Simulation summary

| Compound | Symmetry | Case | Functional | Average DOS within approximately ±0.4 eV of the Fermi level [states/eV per atom] |
|---|---|---|---|---|
| Ag | C2/m | Pt substituting for Ag, 12.5% Pt | revTPSS | 0.264 |